Computed values

With OFR2, we obtain for the point defect W_Al in Heusler TaCo2Al (1 in 8) (remark: doubtful: it includes the strain energy of another functional's geometry) a ΔE_sub of 2.3 eV.